Simulation summary

crystal & system & method & remark & Ge-Br separation at the saddle point (bond formed in the reaction) [Å] & Ge···Ge separation in the transition state, a bond that is broken [Å] & ω$_{imag}$ at the TS, lower bound on its absolute value [1/cm] \\
\hline
Ge(111) with one H on each top Ge atom & etch step (*Ge)GeBr3 + Br(g) → *Ge• + GeBr4(g) (Br• breaking the last Ge-Ge back bond; once the site has reacted with 2 HBr), 1.25 nm² cell & r2SCAN+rVV10 & its electronic state is in doubt & 3.02 & 2.64 & 132 \\